DFT results

[LC-ωPBE-D3(BJ)/SMD//B3LYP-D4] aqueous reaction of HF with B(OH)2-OSi(OH)3 (a model cluster for borosilicate glass) that breaks the B–O bond, 1 explicit waters beyond the reactants, c(etchant) = 1 mol/L, associative (remark: this method missed its lab check): ΔG‡(25 °C, largest rise from reactants or any earlier minimum) = 69.2 kJ mol⁻¹, log₁₀(k_TST/s⁻¹) per bond (25 °C, [etchant] = 1 M) = 0.7
[ωB97M-V/SMD//B3LYP-D4] Si–O scission (cluster: Si(CH3)(OH)2-OSiH3, model for: low-k OSG, etchant: aq. OH⁻), explicit solvation by 2 further H2O, 1 mol dm⁻³ etchant, by an associative mechanism (remark: this method missed its lab check): ΔG‡(25 °C, largest rise from reactants or any earlier minimum) = 54.5 kJ mol⁻¹, log₁₀(k_TST/s⁻¹) per bond (25 °C, [etchant] = 1 M) = 3.2, base-10 logarithm of the second-order rate constant per bond in L/(mol·s) from the Eyring equation at 25 °C and infinite dilution = 6.1
[LC-ωPBE-D3(BJ)/SMD//B3LYP-D4] Si-Si scission by HF2⁻(aq) (Si model cluster: Si(SiH3)F2-SiH3), explicit solvation by 4 further H2O, 1 mol dm⁻³ etchant, by an associative mechanism (remark: this method missed its lab check): ΔG‡(25 °C, largest rise from reactants or any earlier minimum) = 72.0 kJ mol⁻¹, log₁₀(k_TST/s⁻¹) per bond (25 °C, [etchant] = 1 M) = 0.2
[PBE0-D3(BJ)/SMD//B3LYP-D4] Si-O scission by HF2⁻(aq) in SiF3-OHf(OH)3 (Hf silicate cluster), explicit solvation by 3 further H2O, 1 mol dm⁻³ etchant, by an associative mechanism (remark: this method missed its lab check; the metal has fewer neighbors than in many solids, so may react far more easily than its film; the metal may hold too few waters; forms with a further bridge, which can be much lower, were left out): ΔG‡(25 °C, largest rise from reactants or any earlier minimum) = 51.4 kJ mol⁻¹, log₁₀(k_TST/s⁻¹) per bond (25 °C, [etchant] = 1 M) = 3.8
[ωB97M-V/C-PCM//B3LYP-D4] GeH(SiH3)2-H cluster modelling SiGe, with its Ge-H bond oxidized by H2O2 + NH3 in aqueous solution, 3 additional explicit water molecules, 1 M preassociated etchant, single-step oxidation (remark: this method missed its lab check; B3LYP-D4 and ωB97M-V disagree, so the saddle may be misplaced; probably too high, as this functional overestimates saddles with a long O-O bond; ωB97M-V's barriers for Ge and SiGe are far above those from measured etch rates): ΔG‡(25 °C, largest rise from reactants or any earlier minimum) = 166.3 kJ mol⁻¹, log10 of the reaction rate per bond in 1/s from the Eyring equation at 25 °C with the preassociated etchant complex at 1 M = -16.3
[ωB97M-V/C-PCM//B3LYP-D4] the aqueous cleavage of the Si-C bond of SiF3-CH2OH (a cluster model of a low-k film, as made or after a plasma) by HF2⁻, 3 further explicit waters, etchant at 1 mol/L, associative path (remark: this method missed its lab check): ΔG‡(25 °C, largest rise from reactants or any earlier minimum) = 106.9 kJ mol⁻¹, log₁₀(k_TST/s⁻¹) per bond (25 °C, [etchant] = 1 M) = -5.9
[PBE0-D3(BJ)/SMD//B3LYP-D4] the aqueous cleavage of the Si-N bond of SiCl(OH)2-NHSiH3 (a cluster model of nitride with leftover Cl) by H3PO4 with H3O⁺, 3 further explicit waters, etchant at 1 mol/L, its parts already together, associative path (remark: this method missed its lab check; ωB97M-V's Si-N barriers are far below those from measured etch rates): ΔG‡(25 °C, largest rise from reactants or any earlier minimum) = 36.0 kJ mol⁻¹, log10 of the reaction rate per bond in 1/s from the Eyring equation at 25 °C with the preassociated etchant complex at 1 M = 6.5